Crystal; System; Method; Remark; Electric quadrupole coupling constant C_Q of the O-17 nucleus [MHz]
amorphous In-Ga-Zn oxide (In:Ga:Zn = 1:1:2); "O atom (bonded to 1 In and 2 Ga; 3.39 Å from the defect) at an O vacancy (charge +2; the missing O was bonded to 2 Ga and 1 Zn; nearest metals Zn at 2.6 Å, Ga at 2.9 Å, Ga at 3.0 Å, Zn at 3.1 Å and Zn at 3.2 Å)"; HSE06 on r2SCAN geometries; "such values missed their lab check; a learned potential made the glass; includes a lasting rearrangement of the glass"; 6.98